Computed values

## monoclinic hafnium(IV) oxide, H_i-Ca_Hf, overall spin moment 0 μB when the defect charge is +1, 1 μB when it is 0, metastable arrangement when it is 0
DFT-HSE06 results
remark: one charge is never the lowest (negative U); the carrier changes its orbital on the way; one vibration describes it poorly; the host also self-traps holes; such barriers missed their lab check, and real ones can be far lower
classical hole capture barrier at charge 0 from the configuration coordinate diagram: 0.82 eV

## O diffusion into the Co/Si-terminated CoSi(100) surface, O_ads → O_sub for the weakest-bound of 4 adatoms per cell (5.1 atoms nm⁻²), minimum-energy sites, subsurface site taken within the first 2.15 Å, coadsorbates staying on the surface
BEEF-vdW + harmonic transition-state theory on rescaled rev-vdW-DF2 geometries and vibrations results
remark: not checked against measurements; rough, as the saddle is mainly a motion of other atoms; the saddle leads to a state with another adatom moved
log10 k (k in s⁻¹) at 200 °C: -7.2
log10 k (k in s⁻¹) at 300 °C: -3.7
log10 k (k in s⁻¹) at 400 °C: -1.3

## diffusion of the Cu vacancy along the Σ5 (310)[001] symmetric tilt grain boundary in θ-CuAl2
RPBE results
remark: not checked against measurements
defect segregation energy with respect to bulk CuAl2 (negative = bound): -0.25 eV

## amorphous indium gallium oxide with an atomic In:Ga ratio of 2:1, Ga atom (bonded to 5 O at 1.86 to 2.18 Å), sample 3, generated by quenching, no defect introduced
HSE06 on r²SCAN geometries results
remark: such values missed their lab check; a learned potential made the glass
C_Q(⁷¹Ga): 15.9 MHz

## α-aluminum(III) oxide, Cu_i-Zn_Al, charge +1, spin 1/2, about C1 symmetry, nucleus: Cu with 6 O at 1.95 to 2.09 Å, 1 Zn at 2.18 Å and 1 Al at 2.28 Å, part of the defect and with the most spin
r²SCAN on HSE06 geometries results
remark: not checked against measurements
CQ(⁶³Cu): 111 MHz

## copper (Fm-3m, cubic), free-standing 1.24 nm thick (111) film, 6 atomic planes, ordered array of 9 Cl adatoms per nm² on the upper surface, at 300 K, current flow in the [1-21] direction
RPBE on rescaled r²SCAN geometries results
remark: not checked against measurements; the adsorbed atoms are so close that they probably repel and overlap
width-normalized ballistic conductance: 17.2 G₀/nm
ballistic conductance normalised to cross-sectional area: 1.05 ×10¹⁵ S/m²
ballistic conductance per area normalized to the bulk value: 0.975
electrical conductivity normalized to the bulk value for the same constant relaxation time: 0.839
ballistic conductance relative to the clean film along the same crystal direction: 0.981

## hexagonal lanthanum sesquioxide, N_O-Ge_La, charge +1, spin 1/2, on the O site with 4 La at a mean 2.39 Å, about C1 symmetry, nucleus: La with 7 O at 2.34 to 2.88 Å and 1 N at 3.04 Å, 3.04 Å from the atom with the most spin
DD-PBE0 on HSE06 geometries results
remark: this charge is never the stable one
local spin population from Voronoi analysis: -0.004 electrons

## rhenium (P63/mmc, hexagonal), point defect Hf_Re
RPBE on r²SCAN geometries results
remark: not checked against measurements
solution energy of Hf relative to bulk Hf: 0.86 eV

## perovskite BaTiO3:Bi,Sc (1 Bi_Ba + 1 Sc_Ti per 8 f.u.), one quasirandom arrangement, vanishing stress tensor, sp. gr. R3m
DD-PBE0 on r²SCAN+rVV10 geometries results
remark: not checked against measurements
calculated energy band gap: 4.17 eV

## gaseous V(vinyl)4, name: tetravinylvanadium
G0W0@ωB97X-D3(BJ)//ωB97X-D3(BJ) results
remark: not checked against measurements
vertical ionization energy from occupied level 7 (counted from the HOMO, degenerate levels as one): 10.4 eV
vertical ionization energy from occupied level 8 (counted from the HOMO, degenerate levels as one): 10.4 eV
vertical ionization energy from occupied level 9 (counted from the HOMO, degenerate levels as one): 10.5 eV
vertical ionization energy from occupied level 10 (counted from the HOMO, degenerate levels as one): 13.7 eV
vertical ionization energy from occupied level 11 (counted from the HOMO, degenerate levels as one): 14.0 eV
vertical ionization energy from occupied level 12 (counted from the HOMO, degenerate levels as one): 15.4 eV

## monoclinic (P21/c) ZrO2 with In on 6.25% of the cation sites and compensating vacancies on 1.56% of the O sites, clamped to the polar phase's (001) plane at 0% biaxial strain, in its own lowest orientation, one quasi-random Zr30In2O63 cell
HSE06 on r²SCAN+rVV10 geometries results
remark: not checked against measurements
highest occupied state relative to that of the polar Pca2_1 film (anion alignment): -0.09 eV
conduction band edge relative to that of the polar Pca21 film, with levels aligned at the anions: -0.13 eV

## Ga2O3 in the amorphous phase, O atom (bonded to 3 Ga; 3.39 Å from the defect) at interstitial H (charge +1; as a hydroxyl; nearest metals Ga at 2.4 Å, Ga at 2.5 Å, Ga at 2.7 Å, Ga at 3.0 Å and Ga at 3.5 Å)
DFT-r2SCAN results
remark: such values missed their lab check; a learned potential made the glass; includes a lasting rearrangement of the glass
¹⁷O NMR quadrupolar coupling parameter C_Q: 5.52 MHz
electric field gradient asymmetry parameter: 0.46

## diffusion of the Mo self-interstitial along the (103)[010] symmetric tilt grain boundary in C11b MoSi2
DFT-PBEsol results
remark: not checked against measurements
defect segregation energy with respect to bulk MoSi2 (negative = bound): -2.17 eV

## amorphous InGaZnO_x (In/Ga/Zn molar ratio 4/2/3), In atom (bonded to 5 O; to 6 O without the defect; 2.52 Å from the defect) at an O vacancy holding two H (charge 0; as two H on metals; the missing O was bonded to 1 In, 1 Ga and 2 Zn; nearest metals Ga at 1.6 Å, Zn at 1.9 Å, In at 2.5 Å, Zn at 2.7 Å and Zn at 3.4 Å)
LAK on r²SCAN geometries results
remark: such values missed their lab check, which had only other elements; a learned potential made the glass; the sign means little, as η is near 1
quadrupole coupling constant C_Q of ¹¹⁵In: 253 MHz

## Mo((CH3)3CN)2(N(CH3)2)2 adsorbed on Mo(321) precovered with 3.0 N(CH3)2 per nm², A = 1.67 nm²
r²SCAN+rVV10//rev-vdW-DF2 results
remark: the same calculation in rev-vdW-DF2 missed its lab check on clean surfaces; the program warned about an electronic state; an adsorbed state may be short-lived; it binds differently on the clean surface
E_ads − E_ads(clean surface), positive if weaker: 4.60 eV

## titanium(III) nitride (Fm-3m, cubic), open step along [11-2] on the Ti-ended (111) surface, unreconstructed monolayer-height step, vicinal (243), L = 8.9 Å, edge termination ranked second in PBEsol energy at midway μ, lowest-coordinated atom 2-fold Ti, no excess or deficit of atoms, the Ti atom having 5 neighbours inside 2.53 Å
DFT-PBEsol results
z − z_bulk (z along the outward normal of the vicinal surface): -0.04 Å
mean bond strain with respect to the bulk crystal: -0.5 %
centre of the occupied d band (εd − EF): -3.19 eV

## reaction SiH3Cl* → SiH3* + Cl* on Si-terminated NbSi2(10-12) precovered with 3.9 N(CH3)2 per nm², A = 1.53 nm²
harmonic transition-state theory on rev-vdW-DF2 results
remark: this method missed its lab check on clean surfaces' barriers; an adsorbed state may be short-lived; the layer rearranges into a higher form than its reference, and a lower one may exist; only an estimate, as no saddle converged
200 °C forward rate constant, log10(k/s⁻¹): 9.5
300 °C forward rate constant, log10(k/s⁻¹): 9.7
400 °C forward rate constant, log10(k/s⁻¹): 9.8

## amorphous InGaZnO_x (In/Ga/Zn molar ratio 3/2/1), O atom (neighbours Ga at 1.93 Å (which has 4 O), In at 2.17 Å (5 O), In at 2.19 Å (5 O), In at 2.20 Å (5 O); 3.79 Å from the defect) at an O vacancy holding one H (charge +1; as H on metal; the missing O was bonded to 3 In; nearest metals In at 2.0 Å, In at 2.5 Å, In at 3.2 Å, In at 3.3 Å and Ga at 3.5 Å)
LAK ΔSCF on r²SCAN geometries results
remark: not checked against measurements; a learned potential made the glass; without the cell's charged background, about 0.2 eV higher per unit of positive charge
O 1s chemical shift in binding energy, referenced to the average of all O sites in the defect-free film: 0.62 eV

## amorphous silicon nitride with excess silicon and 13 at.% incorporated H (SiN:H, simulated as Si52N56H16), reaction Si-H + H2 → Si-H + H2 of one molecule with one Si-H bond, at one 1.48 Å bond picked for a low product, with the attacked Si bonded to 2 H and 2 N, and the leaving H to 1 Si, in the product
r²SCAN+rVV10 results
remark: the glass is a bond-switching model
Bader effective charge of the Si being attacked: 2.90 e
Bader charge of the molecule-derived attacking H: -0.68 e

## pair of identically oriented GaSe monolayers undergoing interlayer slip from AbbA BccB to AbbA CaaC stacking, under a normal load of 2 GPa, stacking sequence read from the bottom, uppercase = anion
DFT (LDA) results
remark: not checked against measurements
Frenkel-Kontorova shear soliton energy: 1.056 eV/nm
FK-model line energy of a tensile stacking boundary: 1.709 eV/nm
tensile domain wall width (Frenkel-Kontorova model): 4.50 nm

## LaCl3(10-10), reaction La(CH3COO)2* + Cl* → La vacancy + LaCl(CH3COO)2(g) at a top La atom (originally bonded to 8 Cl), cell area 1.96 nm²
HSE06-D3(BJ)//r²SCAN+rVV10 results
remark: not checked against measurements
E_des of the etch product: 5.17 eV

## near-interface interstitial O atom in the Al2SiO5-on-GaN(0001) stack, 5.4 Å into the GaN from interface 2, the N face, (000-1), of GaN against Al2SiO5, bonded to 4 Ga at charge +2, bonded to 3 Ga at charge -2
HISS results
remark: one site in one model; shallow levels aren't counted; includes a wider rearrangement of the stack; the defect moves or rebonds away from this site
lowest-energy charge state with the Fermi level at the GaN valence band edge: 2 e
q (EF at GaN CBM): -2 e

## GeSe2 glass, one HCl molecule, static, min.-energy site, 1 cell, d(center–nearest atom) = 3.3 Å in pristine glass, min. contact d(H···Se) = 2.26 Å
r²SCAN+rVV10 results
remark: a learned potential made the glass
atoms-in-molecules (AIM) net molecular charge: -0.08 e
intramolecular bond length: 1.323 Å
displacement of the most displaced atom of the amorphous host: 0.24 Å
strain energy of the glass network: 0.04 eV

## AuAl2 (Fm-3m), S trapped at a vacancy of Al, S next to 4 Au and 6 Al, including the vacancy's formation, S taken from H2S with release of H2, removed Al referred to the pure element
RPBE on rescaled r²SCAN geometries results
remark: not checked against measurements
solution energy without ZPE correction: 2.02 eV
zero-point-corrected dissolution energy (zero-point term from r²SCAN): 1.92 eV